Simulation summary

The band of the Si-O stretch of OH bonded to Si (mixed with the symmetric Si-O stretch of OH bonded to Si; motion of the slab's own bonds; the 3rd highest in wavenumber of 3 such; one mode per cell) at the reacting site after the step O-H* + SiMe3Cl → O-SiMe3* + HCl on a-SiO<sub>2</sub> surface at a coverage of 4.1 OH/nm² (1.5 nm² supercell) was studied in DFT-PBEsol (remark: such values missed their lab check in r2SCAN+rVV10; one small patch, and a learned potential made the glass; the product may have lower forms), where its harmonic frequency equals 930 cm⁻¹.